DFT results

Zr4SnS8 (space group R-3m), neutral S interstitial, 26-atom cell / DFT-HSE06 / DOS within ~0.4 eV of E_F: 0.325 states/eV per atom
Hf8CN7 (space group P2/m, No. 10), neutral v_N center (site 4 of 5), 32-atom cell / DFT-r2SCAN / DOS within ~0.4 eV of E_F: 0.242 states/eV per atom
GaZn3Sr (space group I4mm, No. 107), neutral v_Ga center, 25-atom cell / WC / DOS within ~0.4 eV of E_F: 0.438 states/eV per atom
Ba3ZrRu2O9 (space group P63/mmc) / r2SCAN+rVV10 / DOS within ~0.4 eV of E_F: 0.461 states/eV per atom
InPd7Sb2 (space group I4/mmm, No. 139), neutral v_Pd center (8-fold site), 30-atom cell / r2SCAN+SOC / DOS within ~0.4 eV of E_F: 0.358 states/eV per atom
AuPd5Mg2Ca4As8 (space group P-42m, No. 111), far pair / DFT (LDA) / DOS within ~0.4 eV of E_F: 0.348 states/eV per atom
La2ZnVO6 (space group R-3) / DFT-PBEsol / DOS within ~0.4 eV of E_F: 0.362 states/eV per atom / spin polarization near the Fermi level: 96.38 % / max. atomic spin moment m_s: 0.787 Bohr magnetons
Zn2AuY3 (space group P-3m1, No. 164) / WC / DOS within ~0.4 eV of E_F: 0.852 states/eV per atom
HfRuRhIn (space group F-43m), neutral Rh-on-Hf antisite, 32-atom cell / TM (remark: doubtful: the average over energy may be far from the value at the Fermi level itself, and can even change the other way) / DOS within ~0.4 eV of E_F: 0.321 states/eV per atom
In2Cu (space group I4_1/acd, No. 142), neutral v_In center (11-fold site), 24-atom cell / DFT-r2SCAN / DOS within ~0.4 eV of E_F: 0.321 states/eV per atom
Co2FeSi (space group Fm-3m), Pd substituting for Fe, 1 in 8 / TASK / DOS within ~0.4 eV of E_F: 0.281 states/eV per atom / spin polarization near the Fermi level: -1.06 % / max. atomic spin moment m_s: 3.113 Bohr magnetons
Cr3Si-type SnMo3, Sc_Mo center, 1 in 24 / DFT (LDA) / DOS within ~0.4 eV of E_F: 0.567 states/eV per atom